DFT results

| crystal | space group | method | result |
|---|---|---|---|
| Cs3KI4 | #65 | PBEsol | mean high-frequency relative permittivity 2.897; direction-averaged n(0) 1.702 |
| KAgSnF6 | #149 | BLYP | single-crystal elastic constant C33 21.65 GPa; single-crystal elastic constant C44 10.67 GPa; VRH Poisson's ratio 0.326; polycrystalline longitudinal sound velocity 3.230 km/s; polycrystalline shear wave velocity 1.643 km/s; Debye temperature derived from elastic moduli 203.6 K |
| MgInAlO4 | R3m | vdW-DF-C09 | hole effective mass (harmonic mean over directions) 2.518 mₑ |
| Sn7STe6 | #166 | r²SCAN | volume per atom 31.1 A^3/atom |